Simulation summary

DFT (PBE) run on FeB-type TiSi (Pnma), (100) surface, 6.5 Å film (remark: doubtful: it includes the strain energy of another functional's geometry) finished: surface energy = 2.34 J/m2